First-principles data

r2SCAN run on L12 YPt3 finished: theoretical density = 16.28 g/cm3, formation energy with respect to competing phases = -61 meV/atom, cohesive energy Ec = 6.35 eV atom⁻¹, density of states at the Fermi level = 0.72 per eV per atom
r2SCAN run on orthorhombic MgPtSi (No. 62) finished: heat of formation = -0.67 eV atom⁻¹
r2SCAN run on orthorhombic HoPd2Ge (No. 62) (remark: 4f moments left out) finished: total magnetic moment per atom = 0.00 μB per atom
r2SCAN+rVV10 run on orthorhombic ScThS3 (No. 63) finished: heat of formation = -2.27 eV atom⁻¹
HSE06 run on tetragonal NaInAl2Te4 (No. 97) finished: calculated Eg^dir = 2.38 eV
PBEsol with the coupling to phonons run on tetragonal LuAu4 (No. 87) finished: electronic heat capacity coefficient γel = 3.81 mJ/(mol K²)
HSE06 run on Tl4ZnCl6 (R-3c) finished: calculated band gap = 4.13 eV
HSE06 run on orthorhombic YThS4Br (No. 25) finished: calculated band gap = 3.03 eV